DFT results

## tetragonal Pd4Zn2GaSn in P4/mmm, No. 123
optB88-vdW results
N(E) within ~0.4 eV of EF: 0.409 states/eV per atom

## Ti3GaN2 in P63/mmc, neutral Ga vacancy, 48-atom cell
HSEsol results
N(E) within ~0.4 eV of EF: 0.416 states/eV per atom

## Ruddlesden–Popper Sr3Ti2O7 in I4/mmm, No. 139, Re-on-Sr substitution (Re_Sr) (9-fold site), 1-in-12 replacement
HSE06 hybrid DFT results
remark: doubtful: two programs disagree under PBEsol
highest spin magnetic moment among all atomic sites: 0.488 Bohr magnetons

## tetragonal YBiSe in P4/nmm, No. 129, (100) surface plane, d_slab = 8.4 Å
MACE-MPA-0 (machine-learned potential) results
specific surface energy: 0.34 J/m^2

## Y2Rh2Zn in C2/c, (100) surface, 9.5 Å film
HSEsol results
workfunction: 3.31 eV

## TiPt5 in Cmmm, (100) surface, 3.9 Å film
HISS results
remark: doubtful: it includes the strain energy of another functional's geometry
specific surface energy: 2.31 J/m^2

## monoclinic CeRuSn in C2/m, No. 12, (001) surface plane, d_slab = 19.2 Å
DFT (PBEsol) results
workfunction: 4.15 eV

## C15 CaRh2, neutral N interstitial defect (N_i), 24-site supercell
DFT (PBEsol) results
N(E) within ~0.4 eV of EF: 0.907 states/eV per atom